First-principles data

DFT-r2SCAN predicts that Sc3Pt4Al (P4/mmm) has a Sc-3d N(E_F) per eV per Sc atom of 0.47, a Pt-5d N(E_F) per eV per Pt atom of 0.24 and an Al-3p N(E_F) per eV per Al atom of 0.28.
DFT-r2SCAN gives Ba2Pt5Cu5 (Pmmm) a Ba-5d N(E_F) per eV per Ba atom of 0.11, a Pt-5d N(E_F) per eV per Pt atom of 0.35 and a Cu-3d N(E_F) per eV per Cu atom of 0.096.
DFT-r2SCAN gives CeIrH3 (Cmcm) a Ce-5d N(E_F) per eV per Ce atom of 0.18, a Ce-4f N(E_F) per eV per Ce atom of 0.60, an Ir-5d N(E_F) per eV per Ir atom of 0.19 and a H-1s N(E_F) per eV per H atom of 0.016.
DFT-r2SCAN predicts that Sc3Zn2Al3 (Cmcm) has a Sc-3d N(E_F) per eV per Sc atom of 0.96, a Zn-3d N(E_F) per eV per Zn atom of 0.017 and an Al-3p N(E_F) per eV per Al atom of 0.25.